{"formula": "(112̄0)-oriented ordered AlAs₀.₅Sb₀.₅ surface", "sg": "#160", "case": "10.6 Å thick", "xc": "GGA-PBE", "specific surface energy [J/m2]": 0.56}
{"formula": "Zr3Al", "sg": "Pm-3m", "case": "(111) surface, 10.1 Å film", "xc": "GGA-PBEsol", "remark": "doubtful: it includes the strain energy of another functional's geometry", "specific surface energy [J/m2]": 1.87}